| compound | space group | method | DOS near EF (about ±0.4 eV) [states/eV per atom] | spin polarization near the Fermi level [%] | largest on-site spin moment [μ_B] |
|---|---|---|---|---|---|
| NiV₃O₈ | Cm | r2SCAN+rVV10 | 0.192 | 97.68 | 1.449 |